Computed values

2D heterostructure MoSeTe/ZrSe2 / r2SCAN+rVV10 (remark: unreliable, as it has next to no gap) / binding energy Eb: 15.9 meV/Å² / vertical distance between the layers: 3.66 angstrom / interface dipole energy: -0.260 eV
P6/mmm YSi2(11-20) deposited on I4/mmm Sr4As2O(001) / r2SCAN+rVV10 / minimum atom–atom distance between film and substrate: 2.55 angstrom / interface dipole potential: 0.902 eV